Computed values

[DFT (r2SCAN)] MgIrZn (I4mm): volume = 14.8 Å³ per atom
[optB88-vdW] YBiO2F2 (P-4m2): volume = 14.5 Å³ per atom
[DFT (LDA)] Rb2SeCl4I2 (I4/m): mean electronic relative permittivity = 4.417, long-wavelength refractive index (mean over directions) = 2.102, birefringence (extraordinary less ordinary index) = 0.373
[AM05] InLuZn (P-62m) (remark: doubtful): density of states within about 0.2 eV of the Fermi level = 0.365 states/eV per atom
[DFT (r2SCAN)] Tl2In3P3S3 (Pm) (remark: without LO-TO splitting): highest zone-center phonon frequency = 353 cm⁻¹
[DFT (r2SCAN)] Lu4O (Pm-3m): Drude plasma energy (mean over directions) = 3.889 eV, resistivity times mean free path, ρλ (mean over directions) = 10.94 10⁻¹⁶ Ω m²
[DFT (LDA)] Sc2TeSe (P-6m2), +3% uniaxial strain along [0001]: volume = 21.5 Å³ per atom
[DFT-PBEsol] BaSr3Li4Sb4 (C2/m): lowest optical phonon at the zone centre (negative if imaginary) = 57.80 cm⁻¹